Calculated properties

tetragonal Pt$_2$Cu (space group I4/mmm) | MEAM (force field) | cell volume per atom: 14.0 Å^3/atom
trigonal Pt$_2$ZnGe$_2$ (space group P$\bar{3}$m1) | r²SCAN+SOC | cell volume per atom: 16.7 Å^3/atom
rhombohedral Ni$_2$CuGe$_4$ (space group R$\bar{3}$m) | SevenNet-0 (machine-learned potential) | cell volume per atom: 15.3 Å^3/atom
orthorhombic CrMo$_3$Fe$_2$ (space group Amm2) | MACE-MPA-0 (machine-learned potential) | cell volume per atom: 13.9 Å^3/atom